[HSE06@PBE] WS2, atomically thin sheet: electron affinity = 3.41 eV
[r2SCAN+D3(BJ)] CdCl2, atomically thin sheet: electron affinity = 3.68 eV
[HSE06@PBE] CaCl2, atomically thin sheet: electron affinity = 1.67 eV
[LDA] SnSb2Te4, atomically thin sheet: electron affinity = 4.54 eV
[vdW-DF-cx] WSeTe, atomically thin sheet (remark: doubtful): electron affinity = 3.42 eV
[r2SCAN] WSTe, atomically thin sheet (remark: doubtful): electron affinity = 2.99 eV
[r2SCAN+D3(BJ)] GaSe, atomically thin sheet, 2L, parallel orientation, Se eclipsing Se: electron affinity = 3.71 eV
[HSE06@PBE] InGaTe2, atomically thin sheet, bilayer, 180° twist, Te above a hollow site (remark: doubtful): electron affinity = 3.93 eV
[optB88-vdW] SnBiSbTe4, atomically thin sheet, 180°-twisted bilayer, Te-on-Bi stacking (remark: doubtful): electron affinity = 4.73 eV
[PBE+D3] InSe, atomically thin sheet, bilayer, 180° twist, Se above a hollow site: electron affinity = 4.59 eV
[PBE+D3(BJ)] ScSbSe2Te, atomically thin sheet, parallel bilayer, Te-on-Se stacking (remark: doubtful): electron affinity = 3.90 eV
[rev-vdW-DF2] WSe2, atomically thin sheet, bilayer, parallel stacking, Se above a hollow site: electron affinity = 3.83 eV
[rev-vdW-DF2] Bi2S3, atomically thin sheet, 180°-twisted bilayer, S-on-Bi stacking: electron affinity = 5.51 eV
[PBE+D3(BJ)] Bi2Se2Te, atomically thin sheet, bilayer, 180° twist, Se on top of Se: electron affinity = 4.72 eV
[r2SCAN+D3(BJ)] SnS2, atomically thin sheet, parallel bilayer, S-on-Sn stacking: electron affinity = 5.31 eV
[PBE+D3(BJ)] MoSSe, atomically thin sheet (remark: doubtful): electron affinity = 3.58 eV
[PBE+D3(BJ)] Ga2SeS, sheet, two layers, turned 180°, S over Ga (remark: doubtful): electron affinity = 3.73 eV
[HSEsol] InGaSe2, atomically thin sheet, 2L, parallel orientation, Se eclipsing Se (remark: doubtful): electron affinity = 4.38 eV
[HSEsol] ZrS2, atomically thin sheet: electron affinity = 5.13 eV
[r2SCAN+D3(BJ)] InGaSSe, sheet, two layers, turned 180°, Se over In (remark: doubtful): electron affinity = 4.76 eV
[PBE+D3(BJ)] PtSe2, atomically thin sheet, two stacked monolayers, same orientation, selenium above deeper-lying selenium: electron affinity = 4.58 eV
[LDA] Al2TeSe, atomically thin sheet, bilayer, 180° twist, Se above a hollow site (remark: doubtful): electron affinity = 3.69 eV
[r2SCAN] InScSTe2, atomically thin sheet (remark: doubtful): electron affinity = 4.69 eV
[LDA] InGaS2, atomically thin sheet, bilayer, 180° twist, S above a hollow site (remark: doubtful): electron affinity = 5.05 eV
[HSEsol] CdBr2, atomically thin sheet, parallel bilayer, Br-on-Cd stacking: electron affinity = 3.88 eV
[RPBE+D3] InSbSe2Te, atomically thin sheet, 180°-twisted bilayer, Te-on-Se stacking (remark: doubtful): electron affinity = 5.47 eV
[LDA] Sb2SeTe2, atomically thin sheet, untwisted bilayer, Se over deeper-lying Te (remark: doubtful): electron affinity = 4.43 eV
[PBE+D3(BJ)] In2SeS, sheet, two layers, parallel, Se over a hollow (remark: doubtful): electron affinity = 4.85 eV
[r2SCAN+D4] BiSbTe3, atomically thin sheet (remark: doubtful): electron affinity = 4.12 eV
[PBE+D3(BJ)] PtSSe, sheet, two layers, turned 180°, Se over Pt (remark: doubtful): electron affinity = 5.40 eV
[PBE+D3(BJ)] InS, atomically thin sheet: electron affinity = 4.50 eV
[HSE06] WSSe, atomically thin sheet, bilayer, parallel stacking, Se above a hollow site (remark: doubtful): electron affinity = 4.37 eV